DFT results

Within strained cells' stresses (r2SCAN), zinc-blende beryllium polonide (temperature: 600, bands: hse06, carriers: holes, doping: 19) is found to have a longitudinal elastic modulus (AMSET input) of 97 GPa.

hexagonal TiReSi in #189 was studied in r2SCAN, from the Fermi surface, where its direction-averaged plasma frequency equals 2.31 eV.

monoclinic LiCrGe₂O₆ in #15 was studied in r2SCAN+U, where its G equals 59 GPa and its Young's modulus equals 151 GPa.

hexagonal Ba₅As₃ in #193 was studied in r2SCAN (remark: the magnetic order is undecided), where its site magnetic moment (max.) equals 0.06 μB and its μ_0M_s equals 0.04 T.

Within r2SCAN+rVV10, orthorhombic Rb₂Ag₂SnTe₄ in #72 is found to have a volume of 35 A^3/atom.

Na3CuTe2 in Pnma was studied in strained cells' levels (r2SCAN, without spin-orbit coupling), where its hole deformation potential equals 2.6 eV.

Within r2SCAN, hexagonal Li₈TiO₆ in #185 is found to have a G of 53 GPa and a Young's modulus of 129 GPa.

orthorhombic CuHgInTe₃ in #20 (temperature: 300) was studied in r2SCAN (remark: without scattering by electrons), where its lattice contribution to the thermal conductivity at 300 K, maximized over direction (Boltzmann equation, r2SCAN functional) equals 1.84 W/(m·K), its average LTC at 300 K excluding isotope scattering, from r2SCAN Boltzmann transport calculations equals 1.54 W/(m·K), its lattice contribution to the thermal conductivity along a at 300 K (Boltzmann transport, r2SCAN functional) equals 1.03 W/(m·K), its component of the lattice thermal conductivity tensor along b at 300 K (DFT-r2SCAN, BTE) equals 1.73 W/(m·K) and its κ_ph ∥ c (300 K, BTE, r2SCAN) equals 1.84 W/(m·K).